Computed values

Rb2Co2NiS4 in Fmmm, (110) surface, 4.9 Å film by vdW-DF2 -> magnetic moment 0.4 μB/atom
Mg7ZnO8 in P4/mmm, neutral Mg vacancy (site 4 of 4), 32-atom cell by SCAN -> total magnetization of the cell 2.002 μ_B, maximum local spin moment 0.185 μ_B
(001) SrMoO4 surface in P21/c, 7.0 Å thick film by r2SCAN+rVV10 -> γ_surf 0.5 J/m²
LuSbI6 in C2, two-dimensional crystal, 2 layers thick by optB88-vdW -> ionization energy 6.3 eV
Mo3VSe3Te5 in P3m1, molybdenum-site chromium (site 2 of 3), 1 out of 9 by PET-OMat-S (machine-learned potential) (remark: doubtful: it includes the strain energy of another functional's geometry) -> energy of substitution 0.6 eV
TiAu4 in C2/m, gold-site germanium, 1 out of 24 by r²SCAN -> a 9.142 Å, b-axis lattice constant 4.060 Å, lattice constant c 6.423 Å, mean dopant-site bond length (CN = 12) 2.893 Å, ΔV_atom/V_atom 0.321 %
(11-20) MoRhCo2 surface in P3m1, 8.0 Å thick film by r²SCAN -> work function Φ 4.3 eV
La3Rh2Ga3 in P-62m by SevenNet-0 (machine-learned potential) -> ΔH_f -0.7 eV per atom
(11-20) Pd2CuIn surface in P3m1, 5.8 Å thick film by GGA-PBEsol -> γ_surf 1.1 J/m²
TaRh2Zn in I4/mmm, zinc-site copper, 1 out of 8 by GGA-PBEsol -> density of states within about 0.4 eV of the Fermi energy 0.329 states/eV per atom
GeBi2Se4 in R-3m, neutral germanium antisite on the bismuth site, 28-atom supercell, +0.8% in-plane biaxial strain, (0001)-oriented in the ordered crystal's frame by optB88-vdW -> density of states within about 0.4 eV of the Fermi energy 0.419 states/eV per atom
PtS in P42/m, platinum-site silver (site 2 of 3), 1 out of 16 by GGA-PBEsol -> energy of substitution 1.0 eV
NO3Br in P212121, oxygen-site sulfur (site 2 of 3), 8.33% S-doped by HSE06+D3 -> lattice constant c 11.99 Å, ΔV_atom/V_atom 9.329 %
(10-10) CoNiGe surface in P-62m, 11.4 Å thick film by r²SCAN -> γ_surf 1.4 J/m²
Ca2Al3Si4 in P21, neutral interstitial silicon, 36-atom cell, chemical potentials of the pure elements by GGA-PBEsol -> formation energy E_f 2.0 eV
Pb7F12Cl2 in P-6, neutral lead-site vacancy (next to 7 F), supercell of 42 atoms by r2SCAN+rVV10 (remark: doubtful) -> calculated largest energy gap near the Fermi level 3.120 eV
Cd3SSe2 in P3m1, selenium-site phosphorus (site 2 of 4), 8.33% P-doped by r²SCAN -> a 4.260 Å, lattice constant c 21.00 Å, mean dopant-site bond length (CN = 4) 2.505 Å, ΔV_atom/V_atom -0.740 %
NbPt8 in I4/mmm, (001) surface, 3.9 Å film by HSE06 -> density of states within about 0.2 eV of the Fermi energy 0.570 states/eV per atom
(10-10) In5Sn surface in R32, 6.6 Å thick film by HSE06 -> calculated electronic band gap 0.0 eV
U2Ru2Sn in P4/mbm by r²SCAN -> volume 20 Å3/atom
La3Pt4Ga4 in C2/m, platinum-site gold (6-fold site), 1 out of 12 by optB88-vdW -> density of states within about 0.4 eV of the Fermi energy 0.514 states/eV per atom
ScSiSe3 in R-3 by r2SCAN+D3(BJ) -> ΔH_f -1.2 eV per atom
ordered Mg0.75Cd0.25HfBi in Amm2 by GGA-PBEsol -> ΔH_f -0.2 eV per atom
Ti2V3Fe in R-3m by LDA -> density of states within about 0.4 eV of the Fermi energy 1.107 states/eV per atom